First-principles data

Formula & Symmetry & Case & Method & Remark & Result \\
\hline
GaAs & - & complex formed by an As antisite on the Ga site and Cu on the Ga site (As_Ga–Cu_Ga), charge 0, atom: As with 1 Cu at 2.36 Å and 3 Ga at 2.41 to 2.42 Å, 2.4 Å from the defect & HSE06 ΔSCF on r2SCAN geometries & such values missed their lab check; one k-point can split like atoms by about 0.3 eV & As 3d core-level shift relative to the perfect crystal -0.52 eV \\
CuAu-I ordered GaInAs₂ & P4̄m2 & complex formed by S on the As site and a vacancy on the Ga sublattice (S_As–V_Ga), In and Ga in alternate (001) planes (the real alloy is mostly random), charge -2, atom: As with 1 Ga at 2.43 Å and 2 In at 2.59 Å, 2.2 Å from the defect & PBEsol ΔSCF on r2SCAN geometries & such values missed their lab check; one k-point can split like atoms by about 0.3 eV & As 3d core-level shift relative to the perfect crystal -0.91 eV \\
Al₂O₃/As-terminated GaAs(001) & - & As atom (bonded to 2 Ga at 2.43 to 2.48 Å and 1 Al at 2.65 Å; 0.0 Å from the defect's centre; 0.5 Å into the GaAs from the interface) at an As dangling bond (backed by two Ga) (charge -1; 0.5 Å into the GaAs from the interface) in a stack & r2SCAN ΔSCF on HSE06 geometries & atoms' shifts narrowly missed their lab check; one small model of the interface & As 3d binding energy minus its average over interior sites of the GaAs without the defect -0.95 eV \\
zinc-blende CdTe & F-43m & As on Te's site next to interstitial H, charge 0, atom: As with 1 H at 1.54 Å and 3 Cd at 2.62 Å, part of the defect & PBEsol ΔSCF on r2SCAN geometries & such values missed their lab check & As 3d core-level binding energy shift relative to substitutional As on the Te site in charge state -1 0.92 eV \\